r2SCAN meta-GGA predicts that Hf8Si (I4/mmm, #139) has an elastic constant C33 of 152.8 GPa, an elastic constant C44 of 78.99 GPa, a Hill-averaged Poisson ratio of 0.294, a polycrystalline longitudinal sound velocity of 3.740 km s⁻¹, a transverse sound velocity v_t of the polycrystalline aggregate of 2.019 km s⁻¹ and a Debye characteristic temperature from elastic data of 243.6 K.

DFT (PBEsol) gives Ba2CaTaO6 (C2/m, #12) (+0.5% biaxial strain parallel to (001)) a volume per atom of 15.2 A^3/atom.

PET-MAD-S 1.6 (machine-learned potential) gives LaCuSb (P6_3/mmc, #194) a formation energy per atom of -0.91 eV atom⁻¹.

HISS gives C3H5N3O8 (Cmc2_1, #36) (at p = 8 GPa) (remark: doubtful) an electron effective mass m* of 6.07 m₀.

PBEsol+D3 gives LaZnGa2Al4 (P4/mmm, #123) (remark: doubtful) an electronic DOS in a window of about ±0.2 eV centered on the Fermi energy of 0.340 states/eV per atom.

r2SCAN meta-GGA predicts that In2Ga2PSb3 (P3m1) (-2.4% biaxial strain in the (0001) plane) has a lattice constant a of 4.256 Å, a lattice parameter c of 14.62 Å, a calculated density of 5.539 g/cc, an average nearest-neighbour interatomic distance of 2.624 Å, a shortest P nearest-neighbour distance of 2.543 Å and a d_max from P to its first coordination shell of 2.554 Å.

DFT (PBEsol) predicts that ScTaMn4 (P4/mmm, #123) has a volume per atom of 13.4 A^3/atom.

MACE-MPA-0 (machine-learned potential) predicts that Nb2ReTe6 (C2/m, #12) (remark: doubtful: it includes the strain energy of another functional's geometry) has a formation energy per atom of -0.32 eV atom⁻¹.